DFT results

## cubic zinc selenide, under biaxial strain of +2% in the (111) plane
PBE results
remark: doubtful
average electronic part of the relative permittivity: 7.531
zero-frequency electronic refractive index (directional average): 2.744
lab value: unstrained ZnSe (F-43m): electronic permittivity 6.2, refractive index 2.4 (at 2500 nm)

## ZnTe (F-43m), at 2 GPa
PBE results
remark: doubtful
average electronic part of the relative permittivity: 8.921
lab value: ZnTe (zincblende, F-43m) at ambient pressure: electronic permittivity 7.3

## In2AlP2As (P3m1)
PBE results
remark: doubtful
average electronic part of the relative permittivity: 11.15
zero-frequency electronic refractive index (directional average): 3.340

## scandium indium nitride ScIn2N3 (No. 156)
PBEsol results
remark: doubtful
average electronic part of the relative permittivity: 8.496

## antifluorite K2Se (Fm-3m)
PBE results
average electronic part of the relative permittivity: 3.304

## Al3As2Sb (No. 44)
PBE results
remark: doubtful
average electronic part of the relative permittivity: 10.62
zero-frequency electronic refractive index (directional average): 3.258

## B3Sb2As (Imm2), +1.5% biaxial strain in the (001) plane, other dimensions held
PBEsol results
remark: doubtful
average electronic part of the relative permittivity: 11.31
zero-frequency electronic refractive index (directional average): 3.364

## TaSbO5 (No. 6), uniaxial ε_[010] = +3.6%, ε_⊥ = 0
PBE results
remark: doubtful
average electronic part of the relative permittivity: 5.179
zero-frequency electronic refractive index (directional average): 2.276